Relaxed structures from a DFT study of the reaction O-In(NMe2)2* + H2O → O-In(NMe2)(OH)* + HNMe2 (co-reactant's ligand exchange; following O-H* + In(NMe2)3 → O-In(NMe2)2* + HNMe2; the grafted In is bonded to one O and one OH of the surface) on α-cristobalite SiO2(101) with 4.9 single silanols per nm²

They can include metastable forms, forms that only their symmetry keeps from distorting, and reference structures, such as a clean host or a free molecule. Many lattices were held, and may come from another functional. Learned potentials proposed many of the starting structures, and made any amorphous part.

A slab (2 C, 22 H, 1 In, 1 N, 65 O and 32 Si atoms), relaxed in r2SCAN+rVV10 with the first 40 atoms held:
123
Lattice="12.8567 0 0 -2.0524 12.6918 0 0 0 25" pbc="T T F"
H 7.08 2.814 6
H 3.353 5.987 6
H -0.375 9.16 6
H 8.755 12.333 6
H 1.73 0.184 6.474
H 10.859 3.357 6.474
H 7.132 6.53 6.474
H 3.405 9.703 6.474
O 5.86 1.102 7.332
O 2.133 4.275 7.332
O 11.262 7.448 7.332
O 7.535 10.621 7.332
Si 6.589 2.542 7.355
Si 2.862 5.715 7.355
Si -0.866 8.888 7.355
Si 8.264 12.061 7.355
Si 2.254 0.294 7.843
O 9.266 0.518 7.774
Si 11.383 3.467 7.843
O 5.539 3.691 7.774
Si 7.656 6.64 7.843
O 1.812 6.864 7.774
Si 3.929 9.813 7.843
O 10.942 10.037 7.774
O 0 2.816 7.898
O 9.129 5.989 7.898
O 5.402 9.162 7.898
O 1.675 12.335 7.898
Si 5.232 0.017 8.345
O 2.383 1.84 8.29
Si 1.505 3.19 8.345
O 11.512 5.013 8.29
Si 10.634 6.363 8.345
O 7.785 8.186 8.29
Si 6.907 9.536 8.345
O 4.058 11.358 8.29
O 7.806 2.577 8.414
O 4.078 5.75 8.414
O 0.351 8.923 8.414
O 9.48 12.096 8.414
Si 10.774 11.235 8.848
Si 9.111 1.718 8.859
O 10.408 2.68 8.865
Si 5.378 4.896 8.852
O 6.684 5.846 8.868
Si 1.65 8.066 8.852
O 2.955 9.02 8.865
O -0.776 12.19 8.868
O 5.27 0.65 9.833
O 1.485 3.827 9.826
O 10.685 7.002 9.822
O 6.934 10.183 9.822
O 1.456 7.479 10.341
O 10.522 10.638 10.325
O 8.967 1.15 10.366
O 5.175 4.352 10.366
Si 4.637 0.371 11.288
Si 0.855 3.606 11.291
O 9.25 5.343 11.26
Si 10.038 6.76 11.272
O 5.524 8.51 11.261
Si 6.305 9.933 11.281
O 1.784 11.667 11.259
O 0.118 2.169 11.351
O 3.615 1.587 11.649
O 9.002 7.956 11.589
O 5.288 11.128 11.648
O -0.158 4.797 11.666
Si 11.105 10.792 11.826
Si 9.453 1.344 11.905
Si 5.72 4.541 11.881
Si 1.977 7.692 11.86
O -0.284 10.138 11.9
O 3.45 7.049 12.04
O 7.184 3.902 12.052
O 10.925 0.729 12.168
O 2.117 9.25 12.248
O -1.614 12.354 12.224
O 9.556 2.911 12.299
O 2.102 3.672 12.331
O 5.822 6.089 12.334
O 5.784 0.406 12.43
Si 12.491 1.051 12.429
Si 8.724 4.286 12.372
O 11.189 6.788 12.402
Si 4.971 7.468 12.376
O 7.488 9.946 12.383
Si 1.21 10.594 12.354
Si 3.397 2.799 12.68
O 8.385 0.575 12.84
Si -0.338 5.952 12.805
O 0.951 6.92 12.838
Si 8.797 9.068 12.751
O 10.099 10.023 12.841
Si 5.074 12.241 12.812
O 4.704 3.713 12.853
O 1.252 11.193 13.82
O 0.014 1.64 13.895
O 8.963 4.893 13.864
O 5.208 8.107 13.857
H 8.77 5.826 14.025
H 4.89 9.006 14.023
O 3.005 2.111 14.162
O 8.54 8.307 14.17
O 4.854 11.503 14.224
H 2.047 2.241 14.323
O -0.49 5.324 14.286
H 11.534 4.88 14.481
H 7.616 8.315 14.452
H 0.358 1.021 14.589
H 5.842 1.949 14.783
H 4.209 11.978 14.86
In 3.374 0.076 15.055
O 1.453 0.26 15.706
N 5.293 0.205 15.847
C 5.91 1.534 15.792
H -0.98 12.086 15.892
H 6.976 1.443 16.041
H 5.461 2.252 16.493
H 2.94 11.312 17.21
C 3.376 12.315 17.185
H 4.442 12.22 17.432
H 4.958 0.229 17.974

A slab (2 C, 22 H, 1 In, 1 N, 65 O and 32 Si atoms), relaxed in r2SCAN+rVV10 with the first 40 atoms held:
123
Lattice="12.8567 0 0 -2.0524 12.6918 0 0 0 25" pbc="T T F"
H 7.08 2.814 6
H 3.353 5.987 6
H -0.375 9.16 6
H 8.755 12.333 6
H 1.73 0.184 6.474
H 10.859 3.357 6.474
H 7.132 6.53 6.474
H 3.405 9.703 6.474
O 5.86 1.102 7.332
O 2.133 4.275 7.332
O 11.262 7.448 7.332
O 7.535 10.621 7.332
Si 6.589 2.542 7.355
Si 2.862 5.715 7.355
Si -0.866 8.888 7.355
Si 8.264 12.061 7.355
Si 2.254 0.294 7.843
O 9.266 0.518 7.774
Si 11.383 3.467 7.843
O 5.539 3.691 7.774
Si 7.656 6.64 7.843
O 1.812 6.864 7.774
Si 3.929 9.813 7.843
O 10.942 10.037 7.774
O 0 2.816 7.898
O 9.129 5.989 7.898
O 5.402 9.162 7.898
O 1.675 12.335 7.898
Si 5.232 0.017 8.345
O 2.383 1.84 8.29
Si 1.505 3.19 8.345
O 11.512 5.013 8.29
Si 10.634 6.363 8.345
O 7.785 8.186 8.29
Si 6.907 9.536 8.345
O 4.058 11.358 8.29
O 7.806 2.577 8.414
O 4.078 5.75 8.414
O 0.351 8.923 8.414
O 9.48 12.096 8.414
Si 9.106 1.719 8.848
Si 5.381 4.897 8.846
Si 10.777 11.24 8.847
O 10.409 2.673 8.866
O 6.681 5.852 8.866
Si 1.646 8.064 8.854
O 2.955 9.014 8.868
O -0.771 12.189 8.867
O 5.264 0.62 9.848
O 1.572 3.804 9.835
O 10.665 7.009 9.825
O 6.928 10.162 9.836
O 8.905 1.126 10.335
O 5.208 4.322 10.345
O 1.412 7.48 10.341
O 10.53 10.679 10.337
O 0.18 2.064 11.224
O 9.305 5.284 11.236
Si 4.661 0.319 11.313
Si 0.928 3.494 11.278
Si 10.057 6.717 11.289
O 5.516 8.485 11.272
Si 6.327 9.887 11.306
O 1.861 11.585 11.309
O -0.112 4.672 11.629
O 3.625 1.51 11.696
O 9.02 7.887 11.688
O 5.313 11.082 11.711
Si 9.491 1.309 11.833
Si -1.729 10.81 11.832
Si 5.76 4.516 11.854
O 3.44 6.975 11.946
Si 1.957 7.614 11.859
O -0.271 10.131 11.878
O 10.95 0.64 11.972
O 7.223 3.873 12.045
O 9.623 2.867 12.228
O 5.851 6.069 12.287
Si 4.946 7.405 12.341
O 2.087 9.156 12.324
O -1.57 12.354 12.31
O 5.835 0.373 12.432
Si 12.473 1.041 12.359
O 2.099 3.507 12.408
Si 8.767 4.234 12.351
O 11.247 6.711 12.382
O 7.51 9.881 12.406
Si 1.22 10.531 12.385
Si 3.462 2.727 12.745
O 8.469 0.548 12.834
O 4.728 3.713 12.81
Si -0.323 5.81 12.763
O 0.97 6.78 12.837
Si 8.845 9.049 12.808
O 10.118 10.042 12.834
Si 5.134 12.261 12.804
O -0.231 1.743 13.801
O 8.896 4.873 13.836
O 5.079 7.993 13.851
O 1.242 11.127 13.857
H 4.573 8.784 14.064
H -0.415 4.148 14.244
H 9.789 5.009 14.18
O -0.664 5.081 14.178
O 3.321 2.094 14.267
O 8.723 8.46 14.309
O 4.901 11.661 14.308
H 0.266 1.191 14.526
H 8.059 7.781 14.465
H 4.16 1.997 14.784
H 5.699 11.485 14.814
H 11.014 11.175 15.015
In 0.853 12.666 15.073
H 5.382 0.002 15.529
N 0.961 0.345 15.682
O 4.667 0.554 15.878
C 10.909 11.861 15.858
H 9.859 12.182 15.896
H 1.479 2.139 16.667
C 0.854 1.256 16.826
H -1.735 11.311 16.785
H -0.186 1.594 16.921
H 1.142 0.789 17.777

A slab (2 C, 22 H, 1 In, 1 N, 65 O and 32 Si atoms), relaxed in r2SCAN+rVV10 with the first 40 atoms held:
123
Lattice="12.8567 0 0 -2.0524 12.6918 0 0 0 25" pbc="T T F"
H 7.08 2.814 6
H 3.353 5.987 6
H -0.375 9.16 6
H 8.755 12.333 6
H 1.73 0.184 6.474
H 10.859 3.357 6.474
H 7.132 6.53 6.474
H 3.405 9.703 6.474
O 5.86 1.102 7.332
O 2.133 4.275 7.332
O 11.262 7.448 7.332
O 7.535 10.621 7.332
Si 6.589 2.542 7.355
Si 2.862 5.715 7.355
Si -0.866 8.888 7.355
Si 8.264 12.061 7.355
Si 2.254 0.294 7.843
O 9.266 0.518 7.774
Si 11.383 3.467 7.843
O 5.539 3.691 7.774
Si 7.656 6.64 7.843
O 1.812 6.864 7.774
Si 3.929 9.813 7.843
O 10.942 10.037 7.774
O 0 2.816 7.898
O 9.129 5.989 7.898
O 5.402 9.162 7.898
O 1.675 12.335 7.898
Si 5.232 0.017 8.345
O 2.383 1.84 8.29
Si 1.505 3.19 8.345
O 11.512 5.013 8.29
Si 10.634 6.363 8.345
O 7.785 8.186 8.29
Si 6.907 9.536 8.345
O 4.058 11.358 8.29
O 7.806 2.577 8.414
O 4.078 5.75 8.414
O 0.351 8.923 8.414
O 9.48 12.096 8.414
Si 10.775 11.238 8.845
Si 9.11 1.716 8.857
O 10.408 2.678 8.864
Si 5.379 4.895 8.854
O 6.683 5.847 8.868
Si 1.648 8.065 8.853
O 2.954 9.017 8.866
O -0.775 12.192 8.867
O 5.273 0.649 9.833
O 1.522 3.838 9.818
O 10.65 7.006 9.826
O 6.93 10.174 9.826
O 1.437 7.476 10.342
O 10.527 10.658 10.326
O 8.969 1.125 10.355
O 5.187 4.338 10.365
Si 4.656 0.366 11.292
O 0.126 2.163 11.296
Si 0.873 3.593 11.264
O 9.27 5.344 11.299
Si 10.025 6.776 11.294
O 5.521 8.519 11.287
Si 6.317 9.934 11.297
O 1.828 11.649 11.279
O 3.614 1.571 11.643
O -0.149 4.777 11.629
O 9.002 7.967 11.658
O 5.304 11.137 11.661
Si -1.731 10.82 11.818
Si 9.467 1.338 11.886
Si 5.727 4.534 11.882
Si 1.972 7.667 11.86
O -0.269 10.153 11.876
O 3.446 7.025 12.007
O 10.943 0.721 12.148
O 7.189 3.894 12.073
O 9.585 2.909 12.24
O -1.574 12.384 12.223
O 2.092 3.646 12.339
O 5.813 6.082 12.321
O 2.106 9.219 12.267
O 5.807 0.429 12.427
Si 12.503 1.066 12.393
Si 8.729 4.271 12.389
O 11.219 6.812 12.387
Si 4.96 7.457 12.378
O 7.5 9.952 12.395
Si 1.224 10.578 12.36
Si 3.403 2.782 12.676
O 8.409 0.583 12.842
O 4.701 3.704 12.848
Si -0.348 5.922 12.764
O 0.957 6.869 12.842
Si 8.825 9.112 12.801
O 10.118 10.084 12.841
Si 5.092 12.256 12.818
O 1.25 11.166 13.831
O 0.022 1.709 13.85
O 8.831 4.871 13.891
O 5.15 8.06 13.875
H 4.912 8.982 14.041
O 3.004 2.093 14.157
H 9.707 5.11 14.22
O -0.697 5.218 14.191
O 4.858 11.537 14.236
H 2.034 2.178 14.27
H -0.372 4.324 14.342
O 8.685 8.496 14.289
H 7.874 8.016 14.485
H 0.347 1.081 14.553
H 5.749 1.998 14.924
H 4.193 12 14.856
In 3.34 0.051 15.062
O 1.382 0.232 15.616
H -1.071 12.046 15.66
N 5.246 0.176 15.874
C 5.844 1.513 15.9
H 6.916 1.421 16.119
H 5.401 2.174 16.659
H 2.938 11.182 17.12
C 3.353 12.194 17.165
H 4.423 12.102 17.393
H 4.932 0.038 18.001

A slab (2 C, 22 H, 1 In, 1 N, 65 O and 32 Si atoms), relaxed in r2SCAN+rVV10 with the first 40 atoms held:
123
Lattice="12.8567 0 0 -2.0524 12.6918 0 0 0 25" pbc="T T F"
H 7.08 2.814 6
H 3.353 5.987 6
H -0.375 9.16 6
H 8.755 12.333 6
H 1.73 0.184 6.474
H 10.859 3.357 6.474
H 7.132 6.53 6.474
H 3.405 9.703 6.474
O 5.86 1.102 7.332
O 2.133 4.275 7.332
O 11.262 7.448 7.332
O 7.535 10.621 7.332
Si 6.589 2.542 7.355
Si 2.862 5.715 7.355
Si -0.866 8.888 7.355
Si 8.264 12.061 7.355
Si 2.254 0.294 7.843
O 9.266 0.518 7.774
Si 11.383 3.467 7.843
O 5.539 3.691 7.774
Si 7.656 6.64 7.843
O 1.812 6.864 7.774
Si 3.929 9.813 7.843
O 10.942 10.037 7.774
O 0 2.816 7.898
O 9.129 5.989 7.898
O 5.402 9.162 7.898
O 1.675 12.335 7.898
Si 5.232 0.017 8.345
O 2.383 1.84 8.29
Si 1.505 3.19 8.345
O 11.512 5.013 8.29
Si 10.634 6.363 8.345
O 7.785 8.186 8.29
Si 6.907 9.536 8.345
O 4.058 11.358 8.29
O 7.806 2.577 8.414
O 4.078 5.75 8.414
O 0.351 8.923 8.414
O 9.48 12.096 8.414
Si 5.382 4.898 8.843
Si 10.776 11.241 8.846
Si 9.105 1.716 8.854
O 10.408 2.672 8.866
O 6.683 5.851 8.868
Si 1.648 8.064 8.855
O 2.955 9.017 8.868
O -0.771 12.189 8.869
O 5.272 0.645 9.832
O 1.57 3.79 9.845
O 10.666 7 9.829
O 6.918 10.179 9.829
O 8.903 1.123 10.342
O 5.202 4.326 10.343
O 1.436 7.474 10.344
O 10.522 10.678 10.334
O 0.145 2.068 11.23
Si 4.671 0.333 11.29
Si 0.913 3.486 11.284
O 9.319 5.279 11.262
Si 10.064 6.716 11.298
O 5.534 8.495 11.272
Si 6.332 9.907 11.306
O 1.884 11.591 11.27
O -0.104 4.679 11.642
O 3.602 1.506 11.658
O 9.028 7.886 11.692
O 5.312 11.082 11.74
Si 5.76 4.524 11.847
O -0.258 10.15 11.849
Si -1.726 10.807 11.825
Si 9.458 1.292 11.856
Si 1.977 7.626 11.864
O 10.924 0.63 11.999
O 7.217 3.871 12.038
O 3.461 6.998 11.984
O 9.607 2.854 12.243
O 5.852 6.069 12.293
O 2.094 9.172 12.308
Si 1.235 10.548 12.348
O -1.584 12.353 12.305
O 5.835 0.426 12.405
Si 12.449 1.031 12.36
O 2.08 3.476 12.427
Si 8.76 4.225 12.363
O 11.259 6.721 12.387
Si 4.976 7.427 12.356
O 7.534 9.899 12.382
Si 3.464 2.718 12.706
O 4.718 3.714 12.797
Si -0.309 5.826 12.771
O 0.985 6.794 12.839
Si 8.85 9.056 12.806
O 10.148 10.021 12.837
Si 5.093 12.252 12.841
O 8.433 0.543 12.853
O -0.232 1.736 13.805
O 1.253 11.165 13.81
O 8.86 4.849 13.856
O 5.159 8.015 13.861
H 4.865 8.916 14.046
O 3.414 2.046 14.241
H -0.418 4.164 14.247
O -0.632 5.106 14.195
H 9.741 5.053 14.195
O 8.702 8.47 14.307
O 4.823 11.589 14.289
H 0.285 1.202 14.503
H 7.904 7.965 14.493
H 4.267 2.128 14.705
H 4.148 12.025 14.852
H -1.716 11.159 15.004
In 0.927 12.669 15.063
N 1.045 0.34 15.695
O 4.871 0.289 15.769
C -1.857 11.844 15.842
H 9.946 12.152 15.843
H 4.995 0.248 16.722
H 1.514 2.14 16.692
C 0.897 1.248 16.833
H -1.668 11.297 16.777
H -0.15 1.574 16.901
H 1.16 0.783 17.795

A slab (2 C, 22 H, 1 In, 1 N, 65 O and 32 Si atoms), relaxed in r2SCAN+rVV10 with the first 40 atoms held:
123
Lattice="12.8567 0 0 -2.0524 12.6918 0 0 0 25" pbc="T T F"
H 7.08 2.814 6
H 3.353 5.987 6
H -0.375 9.16 6
H 8.755 12.333 6
H 1.73 0.184 6.474
H 10.859 3.357 6.474
H 7.132 6.53 6.474
H 3.405 9.703 6.474
O 5.86 1.102 7.332
O 2.133 4.275 7.332
O 11.262 7.448 7.332
O 7.535 10.621 7.332
Si 6.589 2.542 7.355
Si 2.862 5.715 7.355
Si -0.866 8.888 7.355
Si 8.264 12.061 7.355
Si 2.254 0.294 7.843
O 9.266 0.518 7.774
Si 11.383 3.467 7.843
O 5.539 3.691 7.774
Si 7.656 6.64 7.843
O 1.812 6.864 7.774
Si 3.929 9.813 7.843
O 10.942 10.037 7.774
O 0 2.816 7.898
O 9.129 5.989 7.898
O 5.402 9.162 7.898
O 1.675 12.335 7.898
Si 5.232 0.017 8.345
O 2.383 1.84 8.29
Si 1.505 3.19 8.345
O 11.512 5.013 8.29
Si 10.634 6.363 8.345
O 7.785 8.186 8.29
Si 6.907 9.536 8.345
O 4.058 11.358 8.29
O 7.806 2.577 8.414
O 4.078 5.75 8.414
O 0.351 8.923 8.414
O 9.48 12.096 8.414
Si 10.775 11.239 8.844
Si 9.111 1.717 8.858
O 10.408 2.681 8.865
Si 5.378 4.894 8.854
O 6.683 5.846 8.869
Si 1.649 8.065 8.854
O 2.954 9.018 8.866
O -0.774 12.192 8.868
O 5.266 0.651 9.831
O 1.52 3.844 9.814
O 10.655 7.005 9.827
O 6.928 10.175 9.827
O 1.442 7.483 10.346
O 10.523 10.666 10.328
O 8.978 1.127 10.358
O 5.183 4.331 10.363
Si 4.659 0.365 11.294
O 0.15 2.147 11.295
Si 0.88 3.587 11.261
O 9.276 5.333 11.29
Si 10.029 6.766 11.293
O 5.525 8.512 11.286
Si 6.318 9.929 11.297
O 1.839 11.642 11.285
O -0.156 4.759 11.63
O 3.612 1.562 11.656
O 9.002 7.953 11.658
O 5.305 11.126 11.677
Si -1.732 10.817 11.819
Si 9.479 1.334 11.89
Si 5.727 4.522 11.88
Si 1.97 7.667 11.868
O -0.269 10.152 11.874
O 3.447 7.03 12.021
O 7.191 3.885 12.059
O 10.957 0.727 12.159
O 9.589 2.905 12.248
O 2.106 3.658 12.324
O 5.816 6.072 12.312
O 2.098 9.217 12.291
O -1.572 12.373 12.251
O 5.825 0.438 12.409
Si 12.518 1.07 12.413
Si 8.728 4.265 12.382
O 11.217 6.797 12.393
Si 4.967 7.448 12.377
O 7.506 9.948 12.391
Si 1.22 10.58 12.364
Si 3.404 2.78 12.681
O 8.424 0.572 12.846
Si -0.347 5.907 12.764
O 0.955 6.859 12.84
Si 8.825 9.101 12.797
O 10.123 10.065 12.839
Si 5.094 12.263 12.815
O 4.706 3.696 12.853
O 1.232 11.181 13.831
O 0.047 1.705 13.864
O 8.824 4.874 13.881
O 5.18 8.043 13.875
H 4.913 8.954 14.057
O 2.947 2.107 14.155
H 1.969 2.206 14.196
H 9.697 5.125 14.207
O -0.677 5.195 14.193
O 4.858 11.536 14.235
H -0.417 4.272 14.287
O 8.67 8.485 14.284
H 7.833 8.052 14.482
H 0.426 1.052 14.593
H 4.235 11.976 14.859
H -1.402 11.034 15.005
In 3.163 0.035 15.081
N 1.181 0.257 15.734
O 5.044 0.149 15.779
C -1.597 11.678 15.865
H 10.18 11.874 15.899
H 5.291 1.011 16.128
H 1.515 2.043 16.82
H -1.329 11.132 16.78
C 0.975 1.096 16.919
H -0.093 1.328 17.022
H 1.3 0.609 17.849
